PtSSe/ZrS2 van der Waals heterostructure
functional: r2SCAN+rVV10 with HSE06 band edges
electron barrier from the lower sheet into the upper: 1.03 eV

P4/nmm LaOF(100) on Ia-3 Lu2O3(110)
functional: r2SCAN+rVV10
work of separation: 1.36 J/m²
shortest distance across: 2.14 Å
interface dipole: -0.216 eV

monoclinic Al2O3(100) with a NaCl-type LiH(100) overlayer
functional: r2SCAN+rVV10 with HSE06 band edges
valence offset (film less substrate): 1.97 eV
conduction offset (film less substrate): -0.704 eV

junction between Ga0.75In0.25As and In0.25Al0.4375Ga0.3125As, pseudomorphic on Ga0.75In0.25As(001)
functional: HSE06 + SOC
electron barrier from the first layer into the second: 0.423 eV
hole barrier from the first layer into the second: 0.248 eV
calculated first layer's gap: 0.883 eV
calculated second layer's gap: 1.55 eV

orthorhombic SrSn(001)/rhombohedral BaGeF6(11-20) interface
functional: r2SCAN+rVV10 with HSE06 band edges
remark: this method failed a lab check: a barrier's change between two metals on one substrate
electron barrier: 0.853 eV
hole barrier: 7.70 eV

P4/nmm WO3(001) on Ia-3 Lu2O3(100)
functional: r2SCAN+rVV10 with HSE06 band edges
valence offset (film less substrate): -0.583 eV
conduction offset (film less substrate): -4.63 eV

junction between Ga0.6875Al0.3125As and Al0.6875In0.3125P, pseudomorphic on GaAs(001)
functional: HSE06 + SOC
electron barrier from the first layer into the second: -0.260 eV
hole barrier from the first layer into the second: 0.629 eV
calculated first layer's gap: 1.72 eV
calculated second layer's gap: 2.09 eV

SiO2(001) [I-42d] on top of polar orthorhombic ZrO2(100), fit 3
functional: r2SCAN+rVV10
work of separation: 3.11 J/m²
shortest distance across: 1.64 Å
interface dipole: 0.974 eV